BaNd2S4 [Pnma, No. 62] / hybrid DFT (HSE06) (remark: 4f levels left out) / theoretical band gap 2.58 eV
Ba4O9Ta2 [P-6, No. 174] / hybrid DFT (HSE06) / theoretical band gap 5.19 eV